Mo3S2Se4 [Cm] | rVV10 (remark: doubtful) | mean electron mass: 0.68 m_e
Al4 Ca2 Ir1 Pt3 [#115], point defect Al_i^{×}, 30-atom host supercell, chemical potentials taken from the elemental phases | r2SCAN | defect formation energy: 2.08 eV
As1 Cd1 Cs1 [#129], (100) facet, 9.2 Å thin film | LDA | ionization energy: 2.77 eV
SrZn2P2 [I4/mmm], (100) surface, 11.7 Å film | HSE06 | surface energy: 0.88 J/m2